DFT results

As2Cd3I2Mn (P3m1), no spin by PBEsol -> volume per atom 29.6 Å^3/atom
W2MoVS8 (Pmm2) by PBE+rVV10L -> D(E) averaged from about 0.4 eV below to about 0.4 eV above E_F 0.237 states/eV per atom
AlGaSrTe4 (I222), on the lattice of BaGaAlTe4 by PBE -> average nearest-neighbor distance 2.806 Å, ⟨d⟩ from the Sr site to its 8 NNs 3.639 Å
CoMnNiPt (Imma), -2% biaxial strain in the (001) plane by PBEsol -> longest Pt–neighbour distance in the first coordination sphere 2.594 Å, strain along the (001) plane normal 1.145 %
Mo3Nb (Cmmm) by PBE -> D(E) averaged from about 0.2 eV below to about 0.2 eV above E_F 0.503 states/eV per atom, mean Fermi velocity ⟨v_F⟩ 7.152 10⁵ m/s
Al (aluminium) (Fm-3m) by r2SCAN+rVV10 -> K_0 94 GPa; vs lab value: bulk modulus 72 GPa (approximate value)
ordered AlP0.5As0.5 (P-4m2) by r²SCAN -> crystal density 3.061 g cm⁻³, average nearest-neighbor distance 2.402 Å
O5TiW (Pm), at 5 GPa by PBE -> volume per atom 11.8 Å^3/atom
SrMnO3 (I4/mcm), on the lattice of CaMnO3 by PBE -> highest spin moment of any atom 2.455 Bohr magnetons; vs lab value: unstrained SrMnO3 (cubic, Pm-3m): ordered moment 2.6 μB (for Mn, 77 K)
Sn5Si3 (P-43m) by HSE06 -> calculated energy gap 0.41 eV
CGe2OS (Cc) by MACE-MPA-0 (machine-learned potential) -> polycrystalline shear modulus in the Voigt-Reuss-Hill approximation 29.56 GPa, E_Hill 72.22 GPa
orthorhombic perovskite barium metatitanate by LDA -> calculated energy gap 2.11 eV; vs lab value: BaTiO3 (perovskite): band gap 3.2 eV (approximate, undoped)
ordered Zr0.5Ti0.5SiO4 (P321), P321 order with 100% unlike pairs by PBEsol (remark: doubtful: it includes the strain energy of another functional's geometry) -> energy relative to the ordered P3 structure -0.011 meV/atom
ordered Mg0.5Zn0.5Se (R3m) by PBEsol (remark: without LO-TO splitting) -> highest Γ-point phonon frequency 293 1/cm
MgS2Sn (P4/nmm) by optB88-vdW -> calculated energy gap 0.59 eV
Ge2Ni3PtSi2 (Pm), +0.5% biaxial strain in the (100) plane by PBE -> D(E) averaged from about 0.2 eV below to about 0.2 eV above E_F 0.340 states/eV per atom, E_strained − E_unstrained 0.377 meV/atom, average in-plane stress (σ_xx + σ_yy)/2 (tensile > 0) 1.022 GPa